Computed values

| compound | symmetry | theory | remark | result |
|---|---|---|---|---|
| rhombohedral La₄C₂Se | R-3m | r2SCAN+rVV10 | - | DOS-weighted average of E − E_F over occupied Se 4p states -3.69 eV |
| tetragonal Au₇MgCa₂ | P-4m2 | r2SCAN | - | ω_p 4.84 eV; root mean square (RMS) electron velocity on the Fermi surface 7.33 ×10⁵ m/s; electrical resistivity times electron MFP 17.0 ×10⁻¹⁶ Ω m²; lowest Drude plasma frequency 4.62 eV; largest principal value of ω_p 5.25 eV; ρ × λ (best axis) 13.6 ×10⁻¹⁶ Ω m² |
| monoclinic C₆H₂BrF₃ | Pc | r2SCAN+rVV10 | - | electron effective mass m_e* along the b direction 4.0 m_0; conduction-band effective mass at 13° from [101] 7.6 m_0; conduction-band effective mass at 29° from [10−1] 14 m_0 |
| cubic Fe₄TbP₁₂ | Im-3 | r2SCAN | - | wavelength of the dip in R(λ) 480 nm; reflectivity at the dip 44 % |
| Ti4TaRu5 | P4/mmm | r2SCAN | - | incompressibility 237 GPa |
| C10H20Cl2N4Pd | P21/c | r2SCAN+rVV10 | - | splitting of the top two valence bands 0.00 eV |
| orthorhombic MoBaCsF₆ | Imma | r2SCAN+U | - | total magnetic moment per atom 0.33 μB per atom |
| Ta2WRu5B2 | P4/mbm | r2SCAN | - | interband part of Im ε(ω) at a photon energy of 0.5 eV 6.1; interband part of Im ε(ω) at a photon energy of 0.75 eV 4.1; interband part of Im ε(ω) at a photon energy of 1 eV 9.2; interband part of Im ε(ω) at a photon energy of 1.25 eV 17; interband part of Im ε(ω) at a photon energy of 1.5 eV 22; interband part of Im ε(ω) at a photon energy of 2 eV 25 |
| monoclinic MgV₃P₄O₁₄ | P2₁/c | r2SCAN+U | - | average Bader volume of Mg 5.7 Å3; average Bader volume of V 10.2 Å3; average Bader volume of P 2.8 Å3; average Bader volume of O 13.8 Å3 |
| tetragonal AuLa₃N | P4/mbm | r2SCAN+rVV10 | - | hyperbolic window width 0.00 eV; mean imaginary dielectric constant ε₂ due to interband transitions at wavelengths of 800 to 2500 nm 31 |
| hexagonal GaTi₆As₂ | P-62m | r2SCAN | - | second-order elastic constant C11 257 GPa; second-order elastic constant C12 99.2 GPa; second-order elastic constant C13 94.3 GPa; second-order elastic constant C33 190 GPa; second-order elastic constant C44 87.2 GPa |
| tetragonal Al₂CuCr | P4/mmm | r2SCAN | - | average volume per atom 13.6 Å³ per atom |
| double perovskite TaInSr₂O₆ | - | r2SCAN | - | pressure derivative of the band gap 44.1 meV/GPa; theoretical derivative of the band gap with respect to ln V -7.12 eV; bulk modulus B 162 GPa |
| rhombohedral YBaTe₂ | R-3m | r2SCAN+rVV10 | - | barium electric field gradient (V_zz) -2.87 ×10²¹ V/m²; asymmetry parameter η of the Ba EFG tensor 0.00; Ba quadrupolar coupling constant C_Q (absolute value) 16.4 MHz; Ba NQR frequency ν_NQR (highest line) 8.20 MHz; yttrium electric field gradient (V_zz) 0.06 ×10²¹ V/m²; asymmetry parameter η of the Y EFG tensor 0.00 |
| monoclinic Tb₅C₂Br₉ | P2₁/c | r2SCAN+rVV10 | 4f levels left out | convex hull distance ΔE_hull 0.0 meV atom⁻¹; crystallographic density D_x 5.65 g/cm3 |
| monoclinic CmPN₃ | P2₁ | r2SCAN | - | average volume per atom 13.2 Å³ per atom |
| hexagonal LaLiTe | P-6m2 | r2SCAN+rVV10 | - | average Bader volume of Li 3.6 Å3; average Bader volume of La 30.9 Å3; average Bader volume of Te 41.6 Å3 |
| hexagonal Mo₃BaTe₃ | P6₃/m | r2SCAN+rVV10 | - | 5p-projected electron count per Ba site in the occupied bands 6.0; DOS-weighted average of E − E_F over occupied Ba 5p states -14.86 eV; 4d-projected electron count per Mo site in the occupied bands 5.3; DOS-weighted average of E − E_F over occupied Mo 4d states -3.35 eV; 5s-projected electron count per Te site in the occupied bands 1.8; DOS-weighted average of E − E_F over occupied Te 5s states -12.54 eV |
| tetragonal RuFe₃Hf₄ | P4/mmm | r2SCAN | - | distance between the nearest hafnium and iron atoms 2.72 Å; distance between the nearest hafnium and ruthenium atoms 2.78 Å |
| tetragonal Y₄CON₂ | I4/mmm | r2SCAN | - | average volume per atom 14.9 Å³ per atom |
| tetragonal SnLaO | P4/nmm | r2SCAN | - | lanthanum electric field gradient (V_zz) 1.32 ×10²¹ V/m²; asymmetry parameter η of the La EFG tensor 0.00; La quadrupolar coupling constant C_Q (absolute value) 6.56 MHz; La NQR frequency ν_NQR (highest line) 1.40 MHz; tin electric field gradient (V_zz) -23.7 ×10²¹ V/m²; asymmetry parameter η of the Sn EFG tensor 0.00 |
| monoclinic VK₂Cl₄F₂ | C2/m | r2SCAN+U+rVV10 | - | hole effective mass along the b axis 5.3 m_0; effective hole mass along the crystallographic c axis 7.2 m_0 |
| cubic WAmRaKO₆ | F-43m | r2SCAN | - | 300 K effective density of valence-band states N_V 2.1e+20 cm^-3; E(VB) − E(VB−1) in the spin channel of the valence-band maximum 0.00 eV; energy separation between the spin-up and spin-down valence-band maxima 2.20 eV |
| orthorhombic V₂Cr₂MgS₈ | Imm2 | r2SCAN | - | electron mass parallel to the a-axis 2.3 m_0; electron effective mass along the c axis 3.1 m_0; electron effective mass m_e* along the b direction 8.9 m_0 |